Calculated properties

| crystal | space group | functional | theoretical density [g/cm^3] | energy above the lowest-energy combination of other phases [meV per atom] | cohesive energy E$_c$ [eV atom⁻¹] | density of states at the Fermi energy [per eV per atom] |
|---|---|---|---|---|---|---|
| SrCu2Sb2 | I4/mmm | DFT (r2SCAN) | 6.61 | 49 | 3.39 | 0.35 |